Simulation summary

Formula & System & Method & Remark & C 1s core-level binding energy (CLBE, from the surface's pre-adsorption vacuum level, aligned to one measured peak) [eV] \\
\hline
a-SiO2 (4.1 OH/nm²) & C atom (in a molecule with no bond to the surface; bonded to 3 H and N; one of 2 alike) of intact adsorbed SiMe3(NMe2), coverage 0.69 × 10¹⁴ cm⁻² & PBEsol ΔSCF on r2SCAN+rVV10 geometries & its lab check passed, but had no case like this; one small patch, and a learned potential made the glass; the surface is metastable, as it has a lower form & 291.28 \\